Ge(100)-(2×1), with one H on each dimer atom, reaction Ge-H* + Ge2H6 → Ge-GeH2(GeH3)* + H2, 1.28 nm² cell, gas at 10 Pa by transition-state theory on rev-vdW-DF2//r²SCAN+rVV10 (remark: this method missed its lab check on sticking probabilities; a lower path may exist) -> log₁₀ of the net reaction rate per surface site (s⁻¹) at 150 °C, side reactions ignored -13.5, log₁₀ of the net reaction rate per surface site (s⁻¹) at 250 °C, side reactions ignored -10.8, log₁₀ of the net reaction rate per surface site (s⁻¹) at 350 °C, side reactions ignored -9.0, log₁₀ of the net reaction rate per surface site (s⁻¹) at 450 °C, side reactions ignored -7.6
InGaZnO₄ (amorphous, 6.9 surface OH per nm²), surface O atom (bonded to Zn and Ga, and to Ga of the adsorbate; 0.6 Å below the adsorbate-free surface's top heavy atom) beside the adsorbed product of the step O-GaMe2* + H2O → O-GaMe(OH)* + CH4 (earlier: GaMe3 binds at O-H and loses Me as CH4), 0.86 nm⁻² coverage by PBEsol ΔSCF on r²SCAN+rVV10 geometries (remark: its lab check passed, but had no case like this; one small patch, and a learned potential made the glass; the surface is metastable, as it has a lower form; the product may have lower forms) -> E_B(O 1s) (adsorbate-free surface E_vac = 0, calibrated to one experimental line) 535.23 eV, binding energy offset of the oxygen 1s photoemission peak from the substrate's own peak 0.58 eV
amorphous In2O3, 11 non-hydroxyl O atoms (those within 4 Å of the defect) at interstitial H (charge -1; as a hydroxyl; nearest metals In at 2.6 Å, In at 2.7 Å, In at 2.8 Å, In at 2.8 Å and In at 3.1 Å) by r²SCAN (remark: not checked against measurements; a learned potential made the glass; it may ionize in a larger cell; metals trap two of the electrons, and in HSE06 such forms are almost never as stable as charge +1; includes a lasting rearrangement of the glass; without the cell's charged background, about 0.2 eV higher per unit of positive charge) -> average initial-state O 1s BE shift vs. the same atoms in the defect-free cell -0.16 eV
SiO2 on Si(110), Si atom (bonded to 4 Si at 2.34 to 2.39 Å; 0.9 Å into the Si from the interface) in a stack by HSE (remark: one small model of the interface) -> IAO partial charge on Si in the ground state -0.22 e
bare cubic TaN(100), distorted, surface Ta atom (bonded to 5 N, and to Cl of the adsorbate; 0.6 Å below the adsorbate-free surface's top heavy atom; one of 3 alike) beside reacted SiHCl3 (split into Cl2HSi (on Ta) and Cl (on Ta)), coverage 0.65 per nm² by PBEsol ΔSCF on r²SCAN+rVV10 geometries (remark: its lab check passed, but had no case like this; the thin slab distorts; the surface is metastable, as it has a lower form; the slab is probably too thin, so it may be 0.4 eV off; its calibration, in a metal, may not carry over; other products may be lower) -> BE(Ta 4f7/2) relative to the Fermi edge with single-line experimental calibration 23.85 eV
gas-phase reaction ZnMeF → ZnMe + F by CCSD(T)//PBE0-D3(BJ) -> ΔH_diss(298 K) of the bond 545.6 kJ/mol
α-Ta2C (space group P-3m1) by GGA-PBEsol -> cell parameter a 3.095 Å, c 4.921 Å; vs measured: a = 3.105, c = 4.944 Å (hcp)
4H-SiC (space group P63mc), Cl on C's site next to interstitial H, 4H polytype, charge -1, spin 1/2, on the hexagonal site of C, about C1 symmetry, nucleus: C with 4 Si at 1.84 to 1.89 Å, 1.84 Å from the atom with the most spin by DD-PBE0 on HSE06 geometries -> A_iso(¹³C) 20.9 MHz, anisotropic ¹³C HFC A_aniso (A∥ = A_iso + 2A_aniso) 2.67 MHz, net spin within the atom's Voronoi cell 0.032 electrons
gas-phase abstraction Ni(tmeda)Cl2 + CH3 → Ni(CH3N(CH2)CH2CH2N(CH3)CH3)Cl2 + CH4, tmeda: tetramethylethylenediamine by ωB97M-V//ωB97X-D3(BJ) (remark: spin-contaminated) -> κ_Eckart (highest TS, 100 °C) 7.4, κ_Eckart (highest TS, 200 °C) 2.9, κ_Eckart (highest TS, 300 °C) 2, κ_Eckart (highest TS, 400 °C) 1.6
alpha-alumina, mercury at the aluminum position, lowest-energy structure taken separately for each charge by HSE (remark: not checked against measurements) -> change in charged-state formation energy at E_F = VBM, q = -1, hydrostatic ΔV/V = -1.5% 348 meV, change in charged-state formation energy at E_F = VBM, q = -1, hydrostatic ΔV/V = +1.5% -340 meV, formation energy at -2% (001) biaxial strain relative to the unstrained crystal, charge state -1, Fermi level at the valence band maximum 842 meV, formation energy at +2% (001) biaxial strain relative to the unstrained crystal, charge state -1, Fermi level at the valence band maximum -1008 meV, strain-induced shift in formation energy for the lowest-energy defect orientation, uniaxial stress along [100], -1% strain, q = -1, E_F = E_VBM 142 meV, strain-induced shift in formation energy for the lowest-energy defect orientation, uniaxial stress along [100], +1% strain, q = -1, E_F = E_VBM -183 meV
step in which adsorbed CH₃C(O)O and adsorbed O react to give adsorbed CH₂C(O)O and adsorbed OH on Co(0001) by r²SCAN+rVV10//rev-vdW-DF2 (remark: the same calculation in rev-vdW-DF2 missed its lab check) -> transition-state energy relative to the separately adsorbed reactants 0.94 eV
the gas-phase dissociation tBuSH → StBu + H, parent molecule: tert-butanethiol by B2GP-PLYP-D3(BJ)//ωB97X-D3(BJ) (remark: not checked against measurements) -> BDE at 0 K 3.62 eV
MoO(OH)* + H* → MoO* + H₂O* on Si-terminated Mo₅Si₃(110) by rev-vdW-DF2 (remark: this method puts whole depositions too far uphill) -> ΔE_rxn (species adsorbed separately) 1.29 eV
gas-phase reaction WO2F2 + H2 → WO2HF + HF by PBE0-D3(BJ) -> magnitude of the imaginary vibrational frequency at the first-order saddle point 879 cm-1, H-H distance of the breaking bond at the TS 1.035 Å, TS W-F bond distance (cleaving bond) 2.132 Å, length of the incipient F-H bond at the first-order saddle point 1.157 Å, length of the incipient W-H bond at the first-order saddle point 1.867 Å
bare RuAl(110), surface Al atom (bonded to 6 Ru and 4 Al, and to Cl of the adsorbate; level with the adsorbate-free surface's top heavy atom) beside reacted AlMeCl2 (split into CH3AlCl (on Ru) and Cl (on Al and Ru)), coverage 1.00 per nm² by PBEsol ΔSCF on r²SCAN+rVV10 geometries (remark: its lab check passed, but had no case like this; other products may be lower) -> binding energy offset of the aluminum 2p3/2 photoemission peak from the substrate's own peak 0.79 eV
Al(CH3)F2 adsorbed on Al-terminated γ-TiAl(110) by r²SCAN+rVV10//rev-vdW-DF2 (remark: the same calculation in rev-vdW-DF2 missed its lab check; the slab's lower magnetic state isn't used) -> E_ads (negative if bound) -2.18 eV, formation energy (reference phases: Al(s), CH₄(g), HF(g), H₂(g)) -4.21 eV
the gas-phase reaction CoCp(CO)(PH3) → CoCp(CO) + PH3 by a collision-limit estimate on ωB97M-V//PBE0-D3(BJ) (remark: not checked against measurements; unsure, as CCSD(T) disagrees) -> upper-limit estimate of log10(k_∞ / s⁻¹) at T = 200 °C 10.6, upper-limit estimate of log10(k_∞ / s⁻¹) at T = 300 °C 12.0, upper-limit estimate of log10(k_∞ / s⁻¹) at T = 400 °C 12.9
short-circuited ZrB₂(0001)/ZrO₂(001)/ZrB₂(0001) capacitor with a polar Pca2_1 film and B-terminated electrodes, 8 cation planes thick, AlB2-type ZrB2 strained to fit the film, abrupt single-domain model, polarization counted from cubic fluorite, at the interface that the polarization points toward by r²SCAN+rVV10 (remark: not checked against measurements; the film reconstructed here) -> contact density N/A for Zr(film)–Zr(electrode) pairs 3.8 per nm², minimum separation between Zr atoms of the film and Zr atoms of the electrode 3.67 Å, mean Zr–Zr contact length across the film/electrode interface 3.83 Å
amorphous Si₃N₄ surface with 4.3 NH₂ nm⁻² and 4.3 NH nm⁻², Si3H8 adsorbed, 1.16 nm² supercell, gas pressure 10 Pa by transition-state theory on ωB97M-V//r²SCAN+rVV10 (remark: not checked against measurements; one patch of a glass that a learned potential made; the slab has a lower form) -> base-10 logarithm of the equilibrium fractional coverage of the intact adsorbate at 250 °C, without reactions -7.0
gas-phase silylation Rh(acac)(cod) + Si2H6 → Rh(SiH3)(cod) + SiH3OC(CH3)(CHC(CH3)(O)), acac: acetylacetonate, cod: 1,5-cyclooctadiene by ωB97X-D3(BJ) -> ΔS_TS (298 K, 1 bar, singlet, step 1 of 2, vs. separated reactants) -180.4 J/(mol K), ΔE_ZPE (separated reactants → transition state of singlet step 1 of 2) 7.8 kJ/mol
amorphous In-Ga-Zn oxide (In:Ga:Zn = 2:1:2), O atom (bonded to 1 In, 1 Ga and 1 Zn; 2.81 Å from the defect) at an O vacancy (charge +2; the missing O was bonded to 2 In, 1 Ga and 1 Zn; nearest metals Zn at 2.0 Å, Ga at 2.4 Å, In at 2.4 Å, In at 2.4 Å and Zn at 3.2 Å) by HSE06 on r²SCAN geometries (remark: such values missed their lab check; a learned potential made the glass; includes a lasting rearrangement of the glass) -> C_Q(¹⁷O) 3.84 MHz
dissociation of adsorbed SiH₂N(CH₃)₂ into adsorbed SiHN(CH₃)₂ and H on Si/Ti-terminated C54 TiSi₂(131) (a < b < c setting) by optB88-vdW//rev-vdW-DF2 (remark: the same calculation in rev-vdW-DF2 missed its lab check) -> activation barrier relative to the adsorbed reactant 0.83 eV
cerium-doped ZrO₂ in the polar Pca2_1 phase, Ce on 6.25% of cation sites, Zr₃₀Ce₂O₆₄ SQS (one configuration), (111) film, in-plane strain +1% biaxial, single domain, long axis labelled 1, polarization axis labelled 3 with its sense taken from the fluorite parent by r²SCAN (remark: not checked against measurements) -> elastic constant C11 303 GPa, elastic constant C22 371 GPa, elastic constant C33 368 GPa, elastic constant C23 121 GPa, elastic constant C13 88 GPa, elastic constant C12 115 GPa
vacuum-separated ZrO₂ (001) slab containing 6 cation planes and constructed from the non-centrosymmetric orthorhombic structure (space group Pca2_1), c as polar axis, both surfaces NH-substituted (1 NH for 1 O per 27 Å² on each), P+ and P− faces as cut by LDA on r²SCAN+rVV10 geometries (remark: not checked against measurements) -> total energy of the corresponding bulk phase relative to the bulk m-phase (P21/c) 40.1 meV per cation